Calculated properties

1. Y3Sc7, (100) film, about 8 Å thick ({110} on the underlying cubic axes): r²SCAN DOS within ~0.2 eV of EF 1.835 states/eV per atom